1. diamond (C), O–Mg defect pair (O<sub>C</sub>–Mg<sub>C</sub>), charge 0, spin 1, about Cs symmetry, nucleus: C with 4 C at 1.53 to 1.55 Å, 6.13 Å from the atom with the most spin, mean of 2 alike: DD-PBE0 on HSE06 geometries (remark: the ground state is unsure) isotropic ¹³C hyperfine coupling constant 11.7 MHz, dipolar part of the ¹³C hyperfine interaction, (A∥ − A<sub>iso</sub>)/2 2.33 MHz, net spin within the atom's Voronoi cell 0.033 electrons
2. 4H-SiC (space group P63mc), Be on Si's site next to interstitial O, 4H polytype, charge -1, spin 1/2, on the quasi-cubic site of Si, about Cs symmetry, nucleus: C with 3 Si at 1.85 to 1.87 Å and 1 Be at 1.92 Å, 3.06 Å from the atom with the most spin: DD-PBE0 on HSE06 geometries isotropic ¹³C hyperfine coupling constant 28.8 MHz, dipolar part of the ¹³C hyperfine interaction, (A∥ − A<sub>iso</sub>)/2 3.00 MHz, net spin within the atom's Voronoi cell 0.032 electrons